Simulation summary

When an O atom (bonded to 1 In and 2 Ga; 3.01 Å from the defect) at an O vacancy holding one H (charge -1; as H on metal; the missing O was bonded to 2 In and 1 Zn; nearest metals In at 1.5 Å, In at 1.8 Å, Zn at 2.1 Å, Ga at 3.3 Å and Zn at 3.5 Å) in underdense amorphous InGaZnO4 of density 5.24 g/cm³ is calculated with LAK on r2SCAN geometries (remark: such values missed their lab check; a learned potential made the glass; it may ionize in a larger cell; metals trap two of the electrons, and in HSE06 such forms are almost never as stable as charge +1), the oxygen-17 quadrupolar coupling C_Q is 4.25 MHz.
When an O atom (bonded to 2 Ga and 2 Zn; 3.68 Å from the defect) at an O vacancy holding one H (charge +1; as H on metal; the missing O was bonded to 2 Ga and 1 Zn; nearest metals Zn at 1.9 Å, Ga at 2.0 Å, Ga at 2.5 Å, Ga at 3.1 Å and Ga at 3.2 Å) in amorphous Ga-Zn oxide (Ga:Zn = 2:1) is calculated with LAK on r2SCAN geometries (remark: such values missed their lab check; a learned potential made the glass), the oxygen-17 quadrupolar coupling C_Q is 1.56 MHz.